HSE06//r2SCAN+rVV10 predicts that hydroxylated bixbyite Y₂O₃(111), with 3.1 bridging OH per nm², after replacing 0.5 OH per nm² by Br (1.94 nm² cell) has a shift of the vacuum level from the unmodified surface, relative to the potential deep in the slab of 0.41 eV.